Compound	Case	Functional	Remark	Energy of reaction for ligand uptake [eV]
fluorinated rutile SnO2(110), with 9.3 F per nm²	reaction SnH2* + F* + H2(g) → SnH3* + HF(g) at a top Sn atom (originally bonded to 5 O and 1 F), 1.29 nm² cell	RPBE//r²SCAN+rVV10	not checked against measurements; a state may be metastable; sensitive to the slab's thickness	0.82